| crystal | space group | system | method | remark | result |
|---|---|---|---|---|---|
| FrCsTiCl6 | F-43m | - | GGA-PBEsol | - | transverse speed of sound in a polycrystal 1.240 km/s; elastic Debye temperature 132.3 K |
| MnPt2Ga | Fm-3m | - | PET-OMat-S (machine-learned potential) | without LO-TO splitting | highest zone-center phonon 200 cm-1 |
| Ga5AgS8 | F-43m | - | PET-MAD-S 1.6 (machine-learned potential) | without LO-TO splitting | highest zone-center phonon 431 cm-1 |
| TaAgAl | P4/nmm | - | HSE | - | density of states within about 0.2 eV of the Fermi level 0.371 states/eV per atom |
| Mg6In2N | Fm-3m | - | r²SCAN | - | calculated band gap 0.0 eV |
| CdHgZn2S4 | I-4 | - | PET-OMAD-S (machine-learned potential) | - | volume 22 Å³/atom |
| L10 AuCu | P4/mmm | -2.4% uniaxial strain along [001], other dimensions held | N12 | - | density of states within about 0.2 eV of the Fermi level 0.284 states/eV per atom |
| Ag2Bi2SeSF4 | Amm2 | - | r2SCAN+D3(BJ) | doubtful: it includes the strain energy of another functional's geometry | energy of mixing from AgBiSF2 and AgBiSeF2 in the Cmcm structure -1.393 meV/atom |